Task: estimate the r²SCAN+rVV10 result for orthorhombic Ni2Lu7Te2 (No. 44).
Answer: density 10.06 g/cm³, energy above the convex hull of competing phases -15 meV per atom, cohesive energy per atom 4.98 eV per atom and DOS(EF) 0.75 per eV per atom